First-principles data

crystal; system; functional; ν_min(F) (lowest of 3 modes, fixed host) [cm^-1]; middle of the three vibrational frequencies of F (host atoms fixed) [cm^-1]; vibrational wavenumber of F in the frozen host (highest of its three modes) [cm^-1]
F absorbed interstitially below the ferromagnetic Co(0001) surface; energetically most favourable site up to 2.15 Å into the slab, at 2.1 F atoms per square nanometre; rev-vdW-DF2; 331; 344; 471